Computed values

1. BrClHf$_{2}$N$_{2}$, freestanding sheet: r²SCAN (remark: doubtful) CBM depth below vacuum 4.3 eV